DFT results

Within r²SCAN, Cr2As3 in C2/m (remark: metallic, and in good metals electrons carry most of the heat) is found to have a Pugh's ductility index (B/G) of 1.39, a compressional wave velocity of 5.12 km s⁻¹, a S-wave velocity VS of 3.10 km s⁻¹, a vm of 3.43 km s⁻¹, a characteristic Debye temperature Θ of 395 K and a minimum lattice thermal conductivity κ_min of 0.94 W m-1 K-1.
Within r²SCAN, Mn3N in P6322 (remark: metallic, and in good metals electrons carry most of the heat) is found to have a Pugh's ductility index (B/G) of 1.19, a compressional wave velocity of 5.57 km s⁻¹, a S-wave velocity VS of 3.51 km s⁻¹, a vm of 3.86 km s⁻¹, a characteristic Debye temperature Θ of 504 K and a minimum lattice thermal conductivity κ_min of 1.3 W m-1 K-1.